LAK predicts that AlAuZr [P6_3/mmc, No. 194] (-3% strain applied along the [11-20] axis) has a N(E) within ~0.2 eV of E_F of 0.481 states/eV per atom.